DFT results

According to rev-vdW-DF2//r2SCAN+rVV10, the etch step (*Ge)GeF3 + HCl(g) → *GeH + GeClF3(g) (HCl breaking the last Ge-Ge back bond; once the site has reacted with 2 F2) on Ge(100)-(2×1), with one F on each dimer atom (1.28 nm² cell) (remark: not checked against measurements; a better way to the gas may need less; may include the relief of strain in an etched pit; other bonds change too) has an E_des of the gaseous product of 0.51 eV.
At the r2SCAN+rVV10 level, the etch step *Al + *OH + HBr(g) → *Al-Br + H2O(g) (HBr turning OH into H2O) on hydroxylated α-Al2O3(0001), with 5.1 terminal OH and 5.1 bridging OH per nm² (1.37 nm² cell) (remark: not checked against measurements; a better way to the gas may need less; other bonds change too) shows an E_des of the gaseous product of 1.04 eV.